crystal  symmetry  case  functional  remark  result
Cu₂La₂Ba₂Se₃S₃  Pm  -  HSE06 hybrid DFT  -  calculated smallest direct gap 1.752 eV
Al₄GaBP₆  Cm  -  HSE06 hybrid DFT  -  calculated smallest direct gap 1.894 eV; harmonic average of the effective mass of holes over crystal directions 0.384 m₀
ZnCd₅S₅Se  Cm  -  HSE06@PBE  -  calculated smallest direct gap 1.928 eV
Ga₂SeS  P2/m  +1% strain applied along the [010] axis  optB86b-vdW  -  calculated smallest direct gap 1.565 eV
HfAlAgSe₄  I-4  -  HSE06 hybrid DFT  -  calculated smallest direct gap 3.040 eV; harmonic average of the effective mass of holes over crystal directions 1.192 m₀
Ga₃In₃PSb₅  Pm  +0.8% strain applied along the [001] axis  r2SCAN meta-GGA  doubtful: the gap is so narrow that the bands may be crossed or inverted  calculated smallest direct gap 0.037 eV
PbHg2S2Se  C2  -  r²SCAN+rVV10  -  calculated smallest direct gap 1.738 eV
KCs₂HTe₂O₈  C2/m  -  evGW0@r²SCAN  -  calculated smallest direct gap 6.615 eV